compound & symmetry & system & theory & remark & result \\
\hline
Au2 Cu1 La1 & #139 & - & mBEEF & - & formation energy -0.51 eV/atom \\
P1 Se1 Zn1 & #31 & - & MACE-MPA-0 (machine-learned potential) & - & volume 20.5 Å³/atom \\
Mg2 Pb1 S2 Se2 Sn1 & #8 & +1% strain applied along the [001] axis & PBEsol & - & energy relative to the unstrained cell 0.334 meV/atom; uniaxial stress, positive in tension 0.476 GPa \\
Cd2 Hg1 S2 Te1 & #44 & (010)-plane biaxial strain: +3% & r2SCAN & - & calculated band gap 0.49 eV \\
KAlS2 & I-42d & on the lattice of KAlSe2 & r2SCAN & - & mean distance to the nearest neighbour 2.585 Å; mean distance from the S site to its 2 nearest neighbours 2.312 Å \\
Zr3Pd4BiAs3 & I222 & - & r2SCAN & - & volume 21.4 Å³/atom \\
Ag1 Au2 Mg3 & #123 & - & HSE06 & - & formation energy -0.48 eV/atom \\
Co4 Nb1 Rh1 & #216 & - & PBEsol & - & density of states within about 0.2 eV of the Fermi level 1.582 states/eV per atom; spin polarisation near the Fermi level -62.90 %; shear modulus (Hill average) 98.34 GPa; Young's modulus (Hill average) 259.8 GPa; elastic constant C11 368.0 GPa; elastic constant C12 179.1 GPa \\
Ca1 Er2 S3 & #164 & - & PET-OMat-S (machine-learned potential) & - & elastic constant C44 65.93 GPa; Poisson's ratio (Hill average) 0.276; longitudinal speed of sound in a polycrystal 4.718 km/s; transverse speed of sound in a polycrystal 2.626 km/s; elastic Debye temperature 314.6 K \\
lutetium pyrosilicate & #14 & - & PBEsol & - & static dielectric constant 9.6 \\
Au2SnS2Se & Cmc21 & - & WC & - & calculated band gap 1.29 eV \\
Ag2 Cs2 K1 Rb1 Sb2 & #6 & - & PBEsol & - & volume 37.7 Å³/atom \\
Cd5 Mg1 S4 Se2 & #25 & - & LDA & - & hole mass (harmonic mean over directions) 0.279 m_e \\
Cu1 Pt2 Y1 & #123 & - & AM05 & - & formation energy -0.79 eV/atom \\
Ba1 Mg1 O1 Pb2 & #123 & - & MACE-MPA-0 (machine-learned potential) & - & bulk modulus 45 GPa \\
BeZnGe2N4 & I-4 & at 3 GPa & PBEsol & - & lowest optical phonon at the zone centre (negative if imaginary) 199.7 cm⁻¹; mean electronic relative permittivity 5.716; long-wavelength refractive index (mean over directions) 2.391; birefringence (extraordinary less ordinary index) 0.029 \\
Cu1 Gd1 O1 Se1 & #129 & under uniaxial strain of +2.25% in the [100] direction, other dimensions fixed & PBEsol & - & magnetic moment 1.75 μB/atom \\
Al1 Cu2 & #139 & keeping the Au$_{2}$Al lattice & r2SCAN & - & density of states within about 0.2 eV of the Fermi level 0.298 states/eV per atom; mean Fermi velocity 10.08 10⁵ m/s \\
Ag8 Sc1 Ta1 & #83 & - & HSE06 & - & formation energy 0.10 eV/atom \\
pyrite-type RuS2 & Pa-3 & at 6 GPa & PET-OMAD-S (machine-learned potential) & - & bulk modulus 210 GPa \\
RhLi2Ga & P4/mmm & - & r2SCAN & - & density 5.724 g/cm³; mean distance to the nearest neighbour 2.534 Å; lattice constant a 3.584 Å; lattice constant c 4.213 Å; mean distance from the Li site to its 12 nearest neighbours 2.688 Å \\
Cd1 Cu1 O1 S1 & #129 & (100)-plane biaxial strain: -1.5% & HSE06 & - & density of states within about 0.2 eV of the Fermi level 0.164 states/eV per atom; mean in-plane stress, positive in tension -1.049 GPa \\
ordered LiIn$_{0.75}$Ga$_{0.25}$ & #123 & - & PBEsol & without LO-TO splitting & highest zone-center phonon 330 cm-1 \\
ZnInAsTe & R3m & - & PBEsol on HSE06 bands + SOC & - & electron mobility at 300 K (mean over directions) 4433 cm²/(V s); electron mobility at 300 K (in the basal plane) 4669 cm²/(V s); electron mobility at 300 K (along c) 3960 cm²/(V s); hole mobility at 300 K (mean over directions) 163.8 cm²/(V s); hole mobility at 300 K (in the basal plane) 162.6 cm²/(V s); hole mobility at 300 K (along c) 166.2 cm²/(V s) \\
Cd1 H6 Ir1 Na1 & #216 & - & RS-DDH & - & calculated band gap 5.10 eV \\
chalcopyrite magnesium silicon arsenide & #122 & - & r2SCAN & - & lowest optical phonon at the zone centre (negative if imaginary) 85.83 cm⁻¹ \\
Na2GeN2 & I4/mmm & - & r2SCAN & - & electron effective mass 0.32 m_e \\
Ag1 Te2 Y1 & #164 & - & HSE06 & - & calculated band gap 1.23 eV \\
SnHg2Se2Te & Imm2 & - & PBEsol & - & formation energy -0.16 eV/atom \\
Cd3Au3Ag2 & C2/m & - & HSE06 & - & calculated band gap 0.00 eV \\
ordered Zr$_{0.25}$Ti$_{0.75}$S$_{2}$ & #166 & - & GFN1-xTB (tight binding) & - & volume 19.7 Å³/atom \\
Ba1 Na4 P2 & #166 & - & optB88-vdW & - & formation energy -0.62 eV/atom \\